Computed values

crystal, symmetry, theory, DOS at the Fermi level [per eV per atom]
Sr4Ca5Mg2, P2/m, r2SCAN, 0.70
tetragonal intermetallic BaCa2Cu, P4/mmm, r2SCAN, 0.52
monoclinic intermetallic Sr2Al, C2/m, r2SCAN, 0.50
Sr6ZnIn, I4/mmm, r2SCAN, 0.52
PrCo4B4, P42/n, r2SCAN, 0.23
rhombohedral Sr2Ni2Ge (strontium nickel germanide), R-3m, r²SCAN+rVV10, 0.60
hexagonal intermetallic TiV6Sn6, P6/mmm, r2SCAN, 0.39
Li2AgNpSe4, P2/m, r2SCAN, 0.37